Calculated properties

Task: estimate the RPBE//r²SCAN+rVV10 result for the reaction Zr(CF3COO)3* + F* → Zr vacancy + ZrF(CF3COO)3(g) at a top Zr atom (originally bonded to 6 F) on (100) crystal plane of beta-phase ZrF₄, as a surface (1.54 nm² slab cell) (remark: not checked against measurements).
Answer: desorption energy of the etch product -0.05 eV

Task: estimate the rev-vdW-DF2//r²SCAN+rVV10 result for the reaction Ir(HCOO)3* → Ir(HCOO)3(g) at the added Ir atom (originally bonded to 3 Ir) on Ir(111) slab with an adatom (1.59 nm² slab cell) (remark: not checked against measurements; a state may be metastable).
Answer: desorption energy of the etch product 4.14 eV

Q: What does HSE06-D3(BJ)//r²SCAN+rVV10 give for the reaction Zr(TMEDA)* + 4 F* → Zr vacancy + ZrF4(TMEDA)(g) (TMEDA = tetramethylethylenediamine) at a top Zr atom (originally bonded to 6 F) on (100) crystal plane of beta-phase ZrF₄, as a surface (1.54 nm² slab cell) (remark: not checked against measurements)?
A: The desorption energy of the etch product is 3.11 eV.

Q: What does RPBE//r²SCAN+rVV10 give for the reaction Ga(acac)* + 2 F* → Ga vacancy + GaF2(acac)(g) at a top Ga atom (originally bonded to 3 F and 2 O) on fluorinated β-Ga₂O₃(010) with 11.6 F/nm² (1.37 nm² slab cell) (remark: not checked against measurements; the surface is metastable, as it has a lower form)?
A: The desorption energy of the etch product is 1.58 eV.

Q: What does RPBE//r²SCAN+rVV10 give for the reaction Al(acac)2* + F* → AlF(acac)2(g) at the added Al atom (originally bonded to 5 F) on α-AlF₃ (011̄2) surface with one additional AlF₃ unit on it (1.92 nm² slab cell) (remark: not checked against measurements; a state may be metastable)?
A: The desorption energy of the etch product is 1.40 eV.

Q: What does ωB97M-V//r²SCAN+rVV10 give for the reaction GaCl* + 2 F* → Ga vacancy + GaF2Cl(g) at a top Ga atom (originally bonded to 5 F) on amorphous GaF3 (1.39 nm² cell) (remark: not checked against measurements; one site of one small amorphous model)?
A: The desorption energy of the etch product is 2.96 eV.

Q: What does HSE06-D3(BJ)//r²SCAN+rVV10 give for the reaction Li(hfac)* → Li vacancy + Li(hfac)(g) at a top Li atom (originally bonded to 5 F) on LiF surface with (100) orientation (1.18 nm² slab cell) (remark: not checked against measurements)?
A: The desorption energy of the etch product is 2.60 eV.

Task: estimate the ωB97M-V//r²SCAN+rVV10 result for the reaction Hf(NMe2)4* → Hf vacancy + Hf(NMe2)4(g) at a top Hf atom (originally bonded to 4 O and 3 Cl) on chlorinated (1̄11)-oriented slab of monoclinic HfO₂ with 9.2 × 10¹⁴ chlorine atoms per cm² (1.31 nm² slab cell) (remark: not checked against measurements; a state may be metastable; includes the strain of a crowded layer; may include a rearrangement of the surface).
Answer: desorption energy of the etch product 1.04 eV